First-principles data

crystal  system  functional  result
H-terminated Ge(110) (one H per surface Ge atom)  etch step (*Ge)(*GeH)2GeH + N2O(g) → (*GeH)2GeH-O-*Ge + N2(g) (N2O inserting O into the Ge-Ge back bond), simulation cell of 1.36 nm²  r2SCAN+rVV10  Ge···O distance in the TS, shorter of the two bonds that form 2.05 angstrom; transition-state Ge-O distance, longer of the two bonds made 2.72 angstrom; scissile Ge–Ge bond length in the transition-state geometry 2.72 angstrom; scissile O–N bond length in the transition structure 1.33 angstrom; lower limit for the imaginary reaction-coordinate frequency of the activated complex 575 cm-1
(101) face of α-cristobalite (SiO₂) bearing 4.9 single silanols (≡Si–OH) per square nanometre  reaction O-GeCl3* + H2O → O-GeCl2(OH)* + HCl (co-reactant's ligand exchange; following O-H* + GeCl4 → O-GeCl3* + HCl; the grafted Ge is bonded to one O of the surface), in-plane supercell area of 1.63 nm²  r2SCAN+rVV10  TS bond length of the new Ge-O bond 1.82 angstrom; TS bond length of the new H-O bond 1.12 angstrom; TS bond length of the new H-Cl bond 1.74 angstrom; interatomic O-H distance at the TS for the shorter of two bonds that break 1.07 angstrom; transition-state O-H bond length, longer of the two bonds broken 1.30 angstrom; TS bond length of the scissile Ge-Cl bond 2.83 angstrom